[HSE06] rubidium lanthanum uranium selenide (Rb2LaUSe4) in P2/m, no. 10: theoretical band-gap energy = 1.15 eV
[r²SCAN + SOC] scandium tantalum vanadium oxide (ScTaV2O6) in R3, no. 146: anisotropy constant K = 0.036 MJ/m³, anisotropy energy E_ani = 0.013 meV per magnetic atom
[r²SCAN with HSE06 band edges] lanthanum copper hafnium nitride (LaCuHf2N4) in Cmcm, no. 63, Mg_Cu, assuming phase equilibrium with the bulk decomposition products (remark: further charges may be stable): defect formation energy at the valence band maximum (q = +1) = 0.01 eV
[r²SCAN + SOC] Fe6Ge2N in P4/mmm, no. 123: μ_orb of N (spins ∥ c) = 0.006 Bohr magnetons